Simulation summary

AgMg2Sr (001) surface in Cmcm, no. 63, 8.4 Å thick film | PBEsol | electronic density of states near the Fermi level (within about 0.2 eV) 0.554 states/eV per atom
GaCoIrSc (110) surface in F-43m, no. 216, 12.9 Å thick film | BEEF-vdW | electronic density of states near the Fermi level (within about 0.2 eV) 0.566 states/eV per atom
InRh2Ba (11-20) surface in R-3m, no. 166, 4.6 Å thick film | PBEsol | electronic density of states near the Fermi level (within about 0.2 eV) 1.026 states/eV per atom
LaSc2Al3, (110) film, about 12 Å thick (on the ordered crystal's own axes), with Ga for the outermost Al | HSE06 | electronic density of states near the Fermi level (within about 0.2 eV) 0.334 states/eV per atom
GaCo3Fe2 (10-10) surface in P-3m1, no. 164, 6.9 Å thick film | r2SCAN | electronic density of states near the Fermi level (within about 0.2 eV) 0.411 states/eV per atom | maximum local spin moment 3.195 μ_B
VSc2C2 (010) surface in C2/c, no. 15, 4.8 Å thick film | r2SCAN | electronic density of states near the Fermi level (within about 0.2 eV) 0.890 states/eV per atom
NbHf4C2N3 (010) surface in Cm, no. 8, 9.0 Å thick film | HSE12s | electronic density of states near the Fermi level (within about 0.2 eV) 0.258 states/eV per atom
MnMg3O4 (100) surface in I4/mmm, no. 139, 10.6 Å thick film | PBEsol (remark: not the ground state) | electronic density of states near the Fermi level (within about 0.2 eV) 0.042 states/eV per atom | spin polarization ratio near the Fermi energy 72.76 % | maximum local spin moment 4.228 μ_B
Cu5Ge (100) surface in C2/m, no. 12, 7.6 Å thick film | SG4 (remark: doubtful) | electronic density of states near the Fermi level (within about 0.2 eV) 0.268 states/eV per atom
ZrOsAs in P-62m | rev-vdW-DF2 | electronic density of states near the Fermi level (within about 0.2 eV) 0.623 states/eV per atom
MoTiC (110) surface in I41md, no. 109, 6.0 Å thick film | r2SCAN | electronic density of states near the Fermi level (within about 0.2 eV) 0.535 states/eV per atom
RuRh2Co in P4/mmm, (110) surface, 7.5 Å film | PBEsol | electronic density of states near the Fermi level (within about 0.2 eV) 1.417 states/eV per atom | spin polarization ratio near the Fermi energy -27.64 % | maximum local spin moment 1.770 μ_B
BiMg8 in I4/mmm, no. 139 | PBEsol | electronic density of states near the Fermi level (within about 0.2 eV) 0.407 states/eV per atom | modulus of rigidity (Hill average) 17.95 GPa | Hill-averaged Young's modulus 46.69 GPa | elastic stiffness coefficient c11 61.74 GPa | elastic stiffness coefficient c12 29.09 GPa | elastic stiffness coefficient c13 28.14 GPa
Zn2IrTi (100) surface in P21/m, no. 11, 9.9 Å thick film | LDA | electronic density of states near the Fermi level (within about 0.2 eV) 0.644 states/eV per atom
In2Ir (101) surface in I4/mcm, no. 140, 12.8 Å thick film | PBEsol | electronic density of states near the Fermi level (within about 0.2 eV) 0.535 states/eV per atom
AgAu2Nb, (110)-oriented slab, slab thickness of about 8 Å | SOGGA | electronic density of states near the Fermi level (within about 0.2 eV) 0.845 states/eV per atom